Simulation summary

## RbKAuBi (Ama2), tin at the bismuth position (Sn$_\text{Bi}$), 1 out of 8
mBEEF results
remark: doubtful: it includes the strain energy of another functional's geometry
substitutional energy: 0.8 eV

## Ta$_2$MoSi$_2$C$_5$ (P3m1), aluminum at the silicon position (Al$_\text{Si}$) (site 1 of 2), 1 out of 8
r2SCAN-L results
remark: doubtful: it includes the strain energy of another functional's geometry
substitutional energy: -0.6 eV

## Y3Zr2N4 (P-3m1), Nb substituting for Zr, 1 in 8
MS-PBEl results
remark: doubtful: it includes the strain energy of another functional's geometry
substitutional energy: 1.6 eV

## WTiC$_2$ (P31m), manganese at the titanium position (Mn$_\text{Ti}$) (3-fold site), 1 out of 9
HSE results
remark: doubtful: the cell isn't fully relaxed
substitutional energy: 3.1 eV

## hexagonal barium titanate, phosphorus at the oxygen position (P$_\text{O}$) (site 1 of 2), 1 out of 18
SevenNet-l3i5 (machine-learned potential) results
substitutional energy: 6.1 eV

## Mg$_2$Pd$_3$Cu$_3$ (Pmmm), zinc at the copper position (Zn$_\text{Cu}$) (next to 4 Cu, 4 Mg and 4 Pd), 1 out of 12
GGA-PBEsol results
substitutional energy: -0.3 eV

## NbCo$_2$Cu (Fm$\bar{3}$m), nickel at the copper position (Ni$_\text{Cu}$), 1 out of 8
GGA-PBEsol results
substitutional energy: 0.0 eV

## chalcopyrite silver indium selenide, lutetium at the silver position (Lu$_\text{Ag}$), 1 out of 8
SevenNet-l3i5 (machine-learned potential) results
substitutional energy: -2.4 eV